DFT results

carbon dioxide-III, 2 GPa / mBJ / calculated band gap 9.13 eV
Mg3Cu3As4 (P-43m) / r2SCAN+D3(BJ) (remark: doubtful: it includes the strain energy of another functional's geometry) / formation energy -0.21 eV per atom
Mn2CrPd6 (Fmmm) / PBEsol / density of states within about 0.2 eV of the Fermi level 0.929 states/eV per atom / spin polarisation near the Fermi level 38.71 % / largest spin moment on one atom 3.708 μB
MgCdO2 (Pmmn) / r²SCAN / hole mass (harmonic mean over directions) 1.286 m_e
PtCuAl (Imma) / r²SCAN / density of states within about 0.2 eV of the Fermi level 0.366 states/eV per atom
Sc5Ge3 (P6_3/mcm), +3% (0001) biaxial strain / r2SCAN+SOC / energy relative to the unstrained cell 25.87 meV/atom / mean in-plane stress, positive in tension 6.466 GPa
PtPdSn4 (P4/mmm) / SCAN / density of states within about 0.2 eV of the Fermi level 0.312 states/eV per atom
PbFBr (Cmcm), started as P21/m / r2SCAN+rVV10 / formation energy -1.90 eV per atom